compound	system	functional	remark	¹¹⁵In quadrupole coupling C_Q (eQV_zz/h) [MHz]	asymmetry parameter of the nuclear quadrupole interaction
am-InGaZnO₄	In atom (bonded to 5 O; 3.81 Å from the defect) at an O vacancy holding one H (charge -1; as H on metal; the missing O was bonded to 1 In, 1 Ga and 1 Zn; nearest metals In at 1.5 Å, Ga at 1.6 Å, Ga at 2.6 Å, Ga at 3.5 Å and Ga at 3.6 Å)	r2SCAN	such values missed their lab check, which had only other elements; a learned potential made the glass; the structure isn't a minimum in HSE06; metals trap two of the electrons, and in HSE06 such forms are almost never as stable as charge +1	272	0.41